{"formula": "CNbSiTa", "sg": "R3m", "xc": "TPSS", "density of states N(E) averaged over approximately EF ± 0.2 eV [states/eV per atom]": 0.675}
{"formula": "MnFe7", "sg": "P2/m", "xc": "DFT-PBE", "density of states N(E) averaged over approximately EF ± 0.2 eV [states/eV per atom]": 0.929, "spin polarization ratio near the Fermi energy [%]": 45.14, "largest local spin magnetic moment μ_spin [μ_B]": 2.321}
{"formula": "NbMo3C2N2", "sg": "Pm", "case": "-1.6% biaxial strain in the (010) plane", "xc": "DFT-r2SCAN", "density of states N(E) averaged over approximately EF ± 0.2 eV [states/eV per atom]": 0.275, "E(ε) − E(0) [meV per atom]": 13.75, "mean biaxial stress (tension positive) [GPa]": -12.89}
{"formula": "HHg2", "sg": "P-3m1", "xc": "DFT (LDA)", "density of states N(E) averaged over approximately EF ± 0.2 eV [states/eV per atom]": 0.236, "average Fermi velocity [10⁵ m/s]": 11.50}
{"formula": "Cr3Si-type Mo3Si", "case": "-3% biaxial strain in the (110) plane, other dimensions held", "xc": "DFT-PBE", "remark": "doubtful", "density of states N(E) averaged over approximately EF ± 0.2 eV [states/eV per atom]": 0.396}
{"formula": "C3Si2Ta", "sg": "P3m1", "case": "+1.5% uniaxial strain along [0001]", "xc": "DFT-PBE", "density of states N(E) averaged over approximately EF ± 0.2 eV [states/eV per atom]": 0.404}
{"formula": "AgCrF3", "sg": "I4/mcm", "case": "spins ferromagnetic", "xc": "DFT-PBE", "density of states N(E) averaged over approximately EF ± 0.2 eV [states/eV per atom]": 0.277, "spin polarization ratio near the Fermi energy [%]": 78.00, "largest local spin magnetic moment μ_spin [μ_B]": 3.169}
{"formula": "Si2TaW", "sg": "P-6m2", "xc": "DFT-PBEsol", "density of states N(E) averaged over approximately EF ± 0.2 eV [states/eV per atom]": 0.468, "average Fermi velocity [10⁵ m/s]": 4.779}
{"formula": "ordered Zr0.5Ti0.5Si", "sg": "Cmmm", "xc": "WC", "remark": "doubtful", "density of states N(E) averaged over approximately EF ± 0.2 eV [states/eV per atom]": 0.518}
{"formula": "B1 CSn", "xc": "DFT-PBE", "density of states N(E) averaged over approximately EF ± 0.2 eV [states/eV per atom]": 0.494, "average Fermi velocity [10⁵ m/s]": 6.567, "Hill shear modulus [GPa]": 86.11, "polycrystalline Young's modulus (Hill) [GPa]": 207.8, "elastic tensor component C11 [GPa]": 212.5, "elastic tensor component C12 [GPa]": 70.77}
{"formula": "HfSTe3W", "case": "2D sheet, on the lattice of WMoSTe3", "xc": "DFT (LDA)", "density of states N(E) averaged over approximately EF ± 0.2 eV [states/eV per atom]": 0.607}
{"formula": "HfNbSe4", "sg": "P2/m", "xc": "r2SCAN+D3(BJ)", "density of states N(E) averaged over approximately EF ± 0.2 eV [states/eV per atom]": 0.408}
{"formula": "Fe3Al", "sg": "Fm-3m", "case": "at 10 GPa", "xc": "DFT-PBEsol", "remark": "doubtful: the average over energy may be far from the value at the Fermi level itself, and can even change the other way", "density of states N(E) averaged over approximately EF ± 0.2 eV [states/eV per atom]": 0.958, "spin polarization ratio near the Fermi energy [%]": -9.59}
{"formula": "W", "sg": "Im-3m", "xc": "DFT-r2SCAN", "density of states N(E) averaged over approximately EF ± 0.2 eV [states/eV per atom]": 0.431, "average Fermi velocity [10⁵ m/s]": 8.148}
{"formula": "HV2", "sg": "C222", "case": "-2.4% biaxial strain in the (100) plane, other dimensions held", "xc": "DFT-r2SCAN", "density of states N(E) averaged over approximately EF ± 0.2 eV [states/eV per atom]": 0.599, "average Fermi velocity [10⁵ m/s]": 3.614, "E(ε) − E(0) [meV per atom]": 18.38, "mean biaxial stress (tension positive) [GPa]": -13.23}
{"formula": "Pt2Mo-type Ni2V", "case": "-1.5% biaxial strain in the (100) plane", "xc": "DFT (LDA)", "remark": "doubtful: the average over energy may be far from the value at the Fermi level itself, and can even change the other way", "density of states N(E) averaged over approximately EF ± 0.2 eV [states/eV per atom]": 0.888}
{"formula": "Ba2TiMnO6", "sg": "P4/mmm", "xc": "DFT (LDA)", "remark": "not the ground state", "density of states N(E) averaged over approximately EF ± 0.2 eV [states/eV per atom]": 0.183, "spin polarization ratio near the Fermi energy [%]": 95.67, "largest local spin magnetic moment μ_spin [μ_B]": 2.545}
{"formula": "As2CaCoNi", "sg": "I-4m2", "case": "-1% biaxial strain in the (110) plane", "xc": "DFT (LDA)", "density of states N(E) averaged over approximately EF ± 0.2 eV [states/eV per atom]": 0.865, "spin polarization ratio near the Fermi energy [%]": -18.66, "largest local spin magnetic moment μ_spin [μ_B]": 0.328}
{"formula": "INbP", "sg": "P-6m2", "case": "at 1 GPa", "xc": "rev-vdW-DF2", "density of states N(E) averaged over approximately EF ± 0.2 eV [states/eV per atom]": 0.676}
{"formula": "Te2Zr", "sg": "P-3m1", "xc": "rev-vdW-DF2", "density of states N(E) averaged over approximately EF ± 0.2 eV [states/eV per atom]": 0.315, "average Fermi velocity [10⁵ m/s]": 4.832}
{"formula": "B2 AlRu", "sg": "Pm-3m", "case": "at 6 GPa", "xc": "DFT-PBE", "density of states N(E) averaged over approximately EF ± 0.2 eV [states/eV per atom]": 0.780, "average Fermi velocity [10⁵ m/s]": 5.641}
{"formula": "Pt", "xc": "DFT-PBEsol", "density of states N(E) averaged over approximately EF ± 0.2 eV [states/eV per atom]": 1.766, "average Fermi velocity [10⁵ m/s]": 4.373, "Tm [K]": 1809, "experiment": "melting point = 2045 K (triple point)"}
{"formula": "Cu2Ge2Th", "sg": "P4/nmm", "xc": "DFT-PBEsol", "density of states N(E) averaged over approximately EF ± 0.2 eV [states/eV per atom]": 0.300, "Hill shear modulus [GPa]": 54.09, "polycrystalline Young's modulus (Hill) [GPa]": 142.3, "elastic tensor component C11 [GPa]": 188.2, "elastic tensor component C12 [GPa]": 81.88, "elastic tensor component C13 [GPa]": 113.0}
{"formula": "AlBTi3", "sg": "Pm-3m", "case": "-2.4% uniaxial strain along [110]", "xc": "MS2", "density of states N(E) averaged over approximately EF ± 0.2 eV [states/eV per atom]": 0.565}